Simulation summary

| Crystal | Symmetry | Case | Theory | Result |
|---|---|---|---|---|
| cubic perovskite GeTiO₃ | - | - | mBJ | harmonic mean of the directional hole effective masses 0.514 m0; median optical transition energy 5.579 eV |
| CdSr₂H₆ | P3̄m1 | lattice fixed to that of Sr₂MgH₆ | r²SCAN | harmonic mean of the directional hole effective masses 0.414 m0; polycrystalline shear modulus in the Voigt-Reuss-Hill approximation 38.67 GPa; Young's modulus (Voigt–Reuss–Hill average) 94.85 GPa; C11 104.8 GPa; C12 32.74 GPa |